## PtNi2(100) surface [#71], 5.3 Å slab
MEAM (force field) results
E_surf: 2.2 J m-2

## β-tin(100) surface [#141], 14.8 Å slab
PBE results
E_surf: 0.4 J m-2
expt.: Sn (I41/amd): mean surface energy = 0.69 J/m²

## V2CO [R-3m], (11-20) surface, 5.9 Å film
PBEsol results
E_surf: 2.6 J m-2

## VFeCoSi(110) surface [#216], 4.0 Å slab
PBE results
E_surf: 2.1 J m-2

## GaBSb2(11-20) surface [#160], 8.1 Å slab
PET-OMAD-S (machine-learned potential) results
E_surf: 0.5 J m-2

## HfSiC2 [R3m], (11-20) surface, 8.3 Å film
PET-MAD-S 1.6 (machine-learned potential) results
E_surf: 1.6 J m-2

## LuInO3(100) surface [#12], 17.5 Å slab
MACE-MPA-0 (machine-learned potential) results
E_surf: 1.0 J m-2

## CaAgCoAs2 [I-4m2], (100) surface, 6.2 Å film
SevenNet-l3i5 (machine-learned potential) results
E_surf: 0.5 J m-2

## NbWSi4(010) surface [#11], 4.6 Å slab
PET-MAD-S 1.6 (machine-learned potential) results
E_surf: 2.2 J m-2

## InAlPSb [R3m], (11-20) surface, 10.7 Å film
revTPSS results
remark: doubtful: it includes the strain energy of another functional's geometry
E_surf: 0.5 J m-2

## WTa2(010) surface [#69], 11.5 Å slab
EAM (force field) results
E_surf: 2.2 J m-2

## PdNiSi2(001) surface [#11], 11.9 Å slab
MACE-MPA-0 (machine-learned potential) results
E_surf: 1.6 J m-2

## RuPd2NiGe2(001) surface [#115], 6.4 Å slab
LDA results
remark: doubtful: it includes the strain energy of another functional's geometry
E_surf: 1.5 J m-2

## SrCaSTe(11-20) surface [#160], 6.6 Å slab
PET-OMAD-S (machine-learned potential) results
E_surf: 0.7 J m-2

## MoPt2-type VNi2(001) surface, 7.5 Å slab
PBEsol results
E_surf: 3.1 J m-2

## L11 PtCu(10-10) surface [#166], 3.9 Å slab
SevenNet-0 (machine-learned potential) results
E_surf: 1.7 J m-2

## GeSiO4(100) surface [#65], 6.1 Å slab
PBEsol results
remark: doubtful: it includes the strain energy of another functional's geometry
E_surf: 1.0 J m-2

## CoNiGeSi(010) surface [#26], 11.8 Å slab
PBEsol results
remark: doubtful: it includes the strain energy of another functional's geometry
E_surf: 2.2 J m-2

## HfZrN2(001) surface [#141], 9.1 Å slab
PBE results
E_surf: 1.5 J m-2

## NaCl-type lutetium nitride(001) surface, 7.0 Å slab
MACE-MPA-0 (machine-learned potential) results
E_surf: 1.1 J m-2

## NaH [Fm-3m], (001) surface, 7.2 Å film
r²SCAN results
remark: doubtful: it includes the strain energy of another functional's geometry
E_surf: 0.2 J m-2

## monoclinic aluminum niobate(001) surface, 18.5 Å slab
PBEsol results
E_surf: 0.8 J m-2

## rock-salt rubidium chloride(001) surface, 9.8 Å slab
PET-OMat-S+D3(BJ) (machine-learned potential) results
E_surf: 0.2 J m-2

## MoCrAl(110) surface [#107], 6.5 Å slab
PBE results
remark: doubtful: it includes the strain energy of another functional's geometry
E_surf: 2.2 J m-2